Computed values

CdxZn1−xO (x = 0.25)/MgxZn1−xO (x = 0.375) heterojunction on a (0001) ZnO substrate
functional: HSE06 with spin–orbit coupling
remark: this method failed a lab check: barrier for holes
valence band step from Mg0.375Zn0.625O to Cd0.25Zn0.75O: 0.398 eV

β-AlGaO3/β-Al1.5Ga0.5O3 on β-Al1.5Ga0.5O3(010)
functional: a dielectric-dependent hybrid with spin–orbit coupling
remark: this method failed a lab check: barrier for holes
valence band step from β-Al1.5Ga0.5O3 to β-AlGaO3: 0.143 eV

MgSe/AlAs heterojunction on a (110) In0.3125Ga0.6875As substrate
functional: HSE06 with spin–orbit coupling
valence band step from AlAs to MgSe: -1.55 eV
theoretical energy gap of MgSe: 3.50 eV
theoretical energy gap of AlAs: 1.90 eV

LaxBi1−xLuO3 (x = 0.5)/KNbxSb1−xO3 (x = 0.75) heterojunction on a (001) Sr0.5Pb0.5Zr0.5Sn0.5O3 substrate
functional: a dielectric-dependent hybrid with spin–orbit coupling
valence band step from KNb0.75Sb0.25O3 to La0.5Bi0.5LuO3: 0.917 eV
theoretical energy gap of La0.5Bi0.5LuO3: 3.92 eV
theoretical energy gap of KNb0.75Sb0.25O3: 2.98 eV

In0.125Al0.3125Ga0.5625As/Ge on Ge(110)
functional: HSE06 with spin–orbit coupling
valence band step from Ge to In0.125Al0.3125Ga0.5625As: -0.691 eV
theoretical energy gap of In0.125Al0.3125Ga0.5625As: 1.58 eV
theoretical energy gap of Ge: 0.716 eV

GaAs0.6875P0.3125/ZnSe on Ge(110)
functional: HSE06 with spin–orbit coupling
valence band step from ZnSe to GaAs0.6875P0.3125: 0.847 eV
theoretical energy gap of GaAs0.6875P0.3125: 1.51 eV
theoretical energy gap of ZnSe: 2.32 eV

ZnO/CdxZn1−xO (x = 0.25) heterojunction on a (0001) Cd0.25Zn0.75O substrate
functional: HSE06 with spin–orbit coupling
remark: this method failed a lab check: barrier for holes
valence band step from Cd0.25Zn0.75O to ZnO: -0.0944 eV

β-Al0.25Ga1.75O3/β-Al1.5Ga0.5O3 on β-Al0.5Ga1.5O3(010)
functional: a dielectric-dependent hybrid with spin–orbit coupling
remark: this method failed a lab check: barrier for holes
valence band step from β-Al1.5Ga0.5O3 to β-Al0.25Ga1.75O3: 0.166 eV

β-(AlxGa1−x)2O3 (x = 0.25)/β-AlGaO3 heterojunction on a (001) β-AlGaO3 substrate
functional: a dielectric-dependent hybrid with spin–orbit coupling
remark: this method failed a lab check: barrier for holes
valence band step from β-AlGaO3 to β-Al0.5Ga1.5O3: 0.157 eV

In0.25Al0.75As0.375P0.625/Zn0.25Cd0.625Mg0.125S heterojunction on a (110) GaAs substrate
functional: HSE06 with spin–orbit coupling
valence band step from Zn0.25Cd0.625Mg0.125S to In0.25Al0.75As0.375P0.625: 1.08 eV
theoretical energy gap of In0.25Al0.75As0.375P0.625: 2.01 eV
theoretical energy gap of Zn0.25Cd0.625Mg0.125S: 2.55 eV

β-(InxGa1−x)2O3 (x = 0.125)/β-(AlxGa1−x)2O3 (x = 0.125) heterojunction on a (−201) β-Ga2O3 substrate
functional: a dielectric-dependent hybrid with spin–orbit coupling
remark: this method failed a lab check: barrier for holes
valence band step from β-Al0.25Ga1.75O3 to β-In0.25Ga1.75O3: 0.167 eV

GaAs/ZnSe heterojunction on a (110) GaAs substrate
functional: HSE06 with spin–orbit coupling
valence band step from ZnSe to GaAs: 0.945 eV
theoretical energy gap of GaAs: 1.30 eV
theoretical energy gap of ZnSe: 2.32 eV
observed: the interface of GaAs with ZnSe: valence band offset = 0.96 eV (in size)

β-Al0.5In0.25Ga1.25O3/β-AlInxGa1−xO3 (x = 0.5) heterojunction on a (010) β-Ga2O3 substrate
functional: a dielectric-dependent hybrid with spin–orbit coupling
remark: this method failed a lab check: barrier for holes
valence band step from β-AlIn0.5Ga0.5O3 to β-Al0.5In0.25Ga1.25O3: 0.160 eV

InxGa1−xN (x = 0.25)/GaN heterojunction on a (10−10) GaN substrate
functional: HSE06 with spin–orbit coupling
remark: this method failed a lab check: barrier for holes
valence band step from GaN to In0.25Ga0.75N: 0.204 eV

GaAs/Ge on GaAs(110)
functional: HSE06 with spin–orbit coupling
valence band step from Ge to GaAs: -0.583 eV
theoretical energy gap of GaAs: 1.30 eV
theoretical energy gap of Ge: 0.711 eV
observed: the interface of GaAs with Ge: valence band offset = 0.51 eV (Ge's edge is the higher, (001) face)

β-Al0.5In0.25Ga1.25O3/β-AlIn0.5Ga0.5O3 on β-AlIn0.5Ga0.5O3(010)
functional: a dielectric-dependent hybrid with spin–orbit coupling
remark: this method failed a lab check: barrier for holes
valence band step from β-AlIn0.5Ga0.5O3 to β-Al0.5In0.25Ga1.25O3: 0.174 eV